Calculated properties

crystal, space group, method, remark, theoretical onset above band gap [eV], onset of direct absorption at 10 per μm [eV], direct absorption at 589 nm [per μm], efficiency of an ideal solar cell 0.5 μm thick by direct absorption [%]
TcRbCsI6, P312, r²SCAN+rVV10 shifted to the HSE06 gap, -, 0.04, 2.28, 0.00, 17.9
NaIrF6, C2/m, r²SCAN shifted to the HSE06 gap, -, 0.01, 5.15, 4.0, 8.8
Tl2AgUBr8, P2/m, r²SCAN+U shifted to the HSE06 gap, -, 0.10, 2.08, 10, 24.7
RuZnLa2O6, P2_1/m, r²SCAN shifted to the HSE06 gap, -, 0.01, 1.92, 14, 23.6
NpGeI6, C2/m, r²SCAN+rVV10 shifted to the HSE06 gap, -, 0.16, 2.07, 12, 26.3
HfNAt, Pmmn, r²SCAN+rVV10 shifted to the HSE06 gap, -, 0.57, 3.54, 0.52, 13.3
LiWMoO11P2, Cm, r²SCAN+U shifted to the HSE06 gap, -, 0.23, 2.75, 0.00, 7.2
HfEr2S5, Pnma, r²SCAN shifted to the HSE06 gap, 4f levels left out, 0.49, 3.28, 0.075, 10.7